{"formula": "Ni8AgCu3Sn4", "sg": "No. 123", "xc": "HISS", "density of states within about 0.4 eV of the Fermi energy [states/eV per atom]": 0.325}